Simulation summary

r2SCAN molecular dynamics gives the recoil ejection of Al from the surface of AlN(10-10), with one OH on each top Al and one H on each top N (kick along the outward normal to the Al atom, which has 4 Al-N bonds to the surface and lies 3.09 Å below the highest atom, 0.93 nm² cell at 0 K, one trajectory after a recoil of 24.74 eV) a largest force drawing Al back toward the surface of 6.30 eV/Å, an aluminum height increase Δh at peak force of 0.63 Å, an angle between the flight direction and the surface normal as the Al comes clear of 52 degrees, an in-plane kinetic energy of Al on leaving the surface of 1.86 eV, a slab kinetic energy as the Al atom clears the surface of 4.85 eV and a greatest atomic displacement in the substrate at the instant the recoiling Al escapes of 1.38 Å.